DFT results

BaMgZn₂Al₂ (P-3m1, no. 164)
functional: r²SCAN
stiffness matrix element C11: 106 GPa
stiffness matrix element C12: 35.1 GPa
stiffness matrix element C13: 23.1 GPa
stiffness matrix element C33: 84.2 GPa
stiffness matrix element C44: 20.7 GPa
stiffness matrix element C14: -4.9 GPa